wurtzite GaN (P63mc), Mn on Ga's site next to Si on Ga's site, charge +1, spin 2, about Cs symmetry, nucleus: Ga with 4 N at 1.94 to 1.98 Å, 3.19 Å from the atom with the most spin by HSE06 (remark: the isotropic part lacks core polarization) → smallest-magnitude principal value of the ⁶⁹Ga hyperfine tensor 12.0 MHz, intermediate-magnitude principal value of the ⁶⁹Ga hyperfine tensor 12.1 MHz, largest-magnitude principal value of the ⁶⁹Ga hyperfine tensor 14.1 MHz
beta-gallium(III) oxide, complex formed by a Li-on-Ga substitution and an O vacancy (Li(Ga)–V(O)), charge +1, spin 1/2, on the Ga site with 4 O at a mean 1.84 Å and the O site with 3 Ga at a mean 1.91 Å, about C1 symmetry, nucleus: Ga with 6 O at 1.92 to 2.07 Å, 2.03 Å from the atom with the most spin by HSE06 (remark: the isotropic part lacks core polarization) → smallest-magnitude principal value of the ⁶⁹Ga hyperfine tensor -49.6 MHz, intermediate-magnitude principal value of the ⁶⁹Ga hyperfine tensor -50.1 MHz, largest-magnitude principal value of the ⁶⁹Ga hyperfine tensor -51.1 MHz